HfSi5N8 in I-4, tetragonal by GFN1-xTB (tight binding) => lowest ω_opt(Γ) (< 0 if imaginary) 102.0 cm^-1